First-principles data

Within PBE0-D3(BJ) on r2SCAN+rVV10 geometries, the reaction Si-C + H2S → Si-SH + H-C of one molecule with one Si-C bond in hydrogenated amorphous silicon carbonitride (SiCN:H) with 39% H (modelled as Si36N22C28H54) (at one 1.84 Å bond picked as typical, with the attacked Si bonded to 2 N and 2 C, and the leaving C to 2 H and 2 Si at angles of 106°, 113° and 114° to the bond) (remark: not checked against measurements; the glass is a bond-switching model) is found to have an energy of the molecule beside the bond before it reacts (relative to the free gas and the empty glass) of 0.57 eV.

The reaction SiHCl(g) → SiHCl* (addition to dangling bonds; the Si atom bridges the two sites) at two neighbouring top atoms (bare C and bare C) on 4H-polytype SiC(000-1) otherwise covered by H (surface cell area 0.98 nm²) was studied in r2SCAN+rVV10 (remark: not checked against measurements; one of the step's bonds has already formed), where its adsorption energy before reaction (negative if bound) equals -3.20 eV.

The reaction C3H9OSi* + H2O → C3H10OSi + OH* at a full inhibitor layer of (dimethylamino)trimethylsilane (bound by SiMe3(NMe2) + H* → SiC3H9* + C2H7N; 2.8 per nm²) on Cu2O(100) slab with 5.6 bridge-bonded OH per nm² (native Cu oxide model) (1.43 nm² surface unit cell) was studied in rev-vdW-DF2//r2SCAN+rVV10 (remark: r2SCAN+rVV10 missed its lab check on layers' densities and losses; the gaseous product is hardly bound there), where its reaction energy (from the separated reactants to the adsorbed products) equals 0.45 eV.

B at the O position in zircon-type hafnium silicate was studied in G₀W₀@r2SCAN + r2SCAN relaxation energies (remark: a charge may not be stable; the host's gap may be too narrow; not converged with the cell's size; not checked against measurements), where its transition level above valence band (+1/0) equals 5.25 eV.

Within transition-state theory with Eckart tunneling on PW6B95-D3(BJ)//ωB97X-D3(BJ), the gas-phase reaction Ru(EtCp)2 + Si(NH2)4 → Ru(NHSi(NH2)3)(EtCp) + EtCpH (second reactant: a molecular model of an amino group; surface modeled: silicon nitride; EtCpH: 1-ethylcyclopentadiene) (remark: not checked against measurements; another of the model's groups binds in the highest saddle, which may lie too low) is found to have a log10 of the rate constant in cm³ molecule⁻¹ s⁻¹ (100 °C, high-pressure limit) of -43.8, a log10 of the rate constant in cm³ molecule⁻¹ s⁻¹ (200 °C, high-pressure limit) of -37.9, a log10 of the rate constant in cm³ molecule⁻¹ s⁻¹ (300 °C, high-pressure limit) of -34.1 and a log10 of the rate constant in cm³ molecule⁻¹ s⁻¹ (400 °C, high-pressure limit) of -31.3.

Within r²SCAN, a V_O filled by one H in amorphous In-Ga-O, In:Ga = 2:1 (total charge -1, r(H–Ga) = 1.56 Å, r(H–In) = 2.22 Å, r(H···O) = 2.43 Å to the nearest O) (remark: a learned potential made the glass; this method's wavenumbers just missed their lab check) is found to have a highest harmonic wavenumber of H of 1934 cm-1 and a Bader charge of H of -0.46 e.

Within rev-vdW-DF2, N in place of one Ir atom 0.8 Å below the Si-terminated IrSi(011) surface (axes b < a < c, N relaxes off the site) (remark: this method missed its lab check on pure metals; run without spin, though it may be magnetic; reference state: a whole plane shifted sideways, so it may depend on the slab's size) is found to have a segregation energy (from the like site 3.5 Å deep, negative if this site is favored) of -0.05 eV.

Within PBEsol on HSE06 geometries, Al at the Ti position in rutile titanium dioxide [P4_2/mnm, no. 136] (defect charge 0, electron spin 1/2, point symmetry ~C1) is found to have a net spin on all the Al atoms of 0.00 electrons, a net spin on all the O atoms of 1.09 electrons and a net spin on all the Ti atoms of -0.09 electrons.

A Cl atom (in Cl2Sn; bonded to Sn, and to Ru of the surface) of reacted SnCl4 (split into Cl2Sn (on Ru) and 2 × Cl (on Al and Ru)) on clean RuAl(110) (θ = 1.00 nm⁻²) was studied in PBEsol ΔSCF on r2SCAN+rVV10 geometries (remark: not checked against measurements; other products may be lower), where its core-level Cl 2p3/2 binding-energy shift (relative to Cl bonded to Sn in gaseous SnCl4, after adding the adsorbate-free surface's work function) equals -3.04 eV.

the reaction RhCl3* + Si* → RhCl2* + SiCl* on Si-terminated MnP-type RhSi(011) (axes b < a < c) was studied in rev-vdW-DF2 (remark: this method missed its lab check; the saddle has no imaginary mode on a rigid slab; the barrier may be too low, as DFT didn't follow the whole path), where its activation barrier from the separately adsorbed reactants equals 0.21 eV.

The recoil ejection of SiF from the surface of H-passivated Si(100)-2×1 (one H on every dimer atom) after H-to-F exchange at an areal density of 5.1 nm⁻² (single trajectory, recoil energy 8.61 eV, whole SiF group kicked along the outward surface normal, 3 Si–Si bonds to the surface, group's Si atom 1.52 Å below the topmost atom, 1.18 nm² cell, 0 K) was studied in r2SCAN molecular dynamics, where its greatest force pulling the SiF back equals 4.55 eV/Å, its rise of the SiF at the greatest force equals 1.19 Å, its angle of its flight from the normal (as the SiF comes clear) equals 40 degrees, its kinetic energy of its lateral motion (as the SiF comes clear) equals 0.45 eV, its kinetic energy of its rotation and vibration (as the SiF comes clear) equals 0.05 eV and its kinetic energy of the slab (as the SiF comes clear) equals 0.69 eV.

Within harmonic transition-state theory on optB88-vdW//rev-vdW-DF2, the WO2(CH3)Cl* fragmentation step giving WO2Cl* + CH3* on an W(110) slab (remark: the same calculation in rev-vdW-DF2 missed its lab check on barriers; an earlier saddle may be higher; the saddle is mainly another motion than the bond's breaking) is found to have a log10 of the forward rate constant in s⁻¹ (200 °C) of 7.1, a log10 of the forward rate constant in s⁻¹ (300 °C) of 7.9, a log10 of the forward rate constant in s⁻¹ (400 °C) of 8.5 and a log10 of the backward rate constant in s⁻¹ (300 °C, per site at unit coverages) of 4.6.

Within r2SCAN+rVV10, Pd_5 on graphene (most favorable adsorption geometry found, cluster unreacted with the surface) (remark: this method missed its lab check) is found to have a binding energy per atom against isolated adatoms (positive if bound) of 0.93 eV, an energy to detach one atom as an isolated adatom of 1.44 eV, a binding energy per atom against free atoms (positive if bound) of 2.44 eV and an energy to split into adsorbed clusters of 3 and 2 atoms of 2.55 eV.

Within LAK on r2SCAN geometries, an H on metal at an O vacancy holding one H (charge +1) in low-density non-crystalline InGaZnO4 (mass density 5.53 g/cm³) (remark: such values missed their lab check, which had only other elements; a learned potential made the glass; some sites aren't minima in HSE06; some sites include a lasting rearrangement of the glass) is found to have a size of the quadrupole coupling C_Q of ²H (mean over the 6 sites where it's bonded to 1 In and 1 Ga) of 0.062 MHz.

Within r2SCAN+rVV10, a free-standing (100) film of 6 cation layers cut from monoclinic (P21/c) Hf0.5Zr0.5O2 (Hf and Zr in alternate planes, with 2 × (O added as a peroxide) on each face per 27 Å² cell) (remark: not checked against measurements) is found to have a surface energy (mean of both faces, relative to the crystal and free O2 at 0 K) of 2.29 J/m2, an energy relative to the bulk monoclinic (P21/c) phase and free O2 at 0 K of 654.9 meV per cation, an energy change from the bare film (per O added as a peroxide, taking up O2, negative if favorable) of 0.197 eV, a magnitude of the difference between its faces' vacuum levels of 0.01 eV and a change in ionisation energy from the bare film (from the bulk band edge, mean of both faces) of 1.38 eV.

Within ωB97M-V/SMD//B3LYP-D4 with 12 explicit outer waters plus a DLPNO-CCSD(T) correction found without them, the aqueous half-reaction [Sn(OH)4(H2O)2] + 2 H⁺ + 2 e⁻ ⇌ [Sn(OH)2(H2O)] + 3 H2O (remark: the method's mean absolute error on like measurements is 0.09 V) is found to have a standard reduction potential vs SHE of 0.04 V.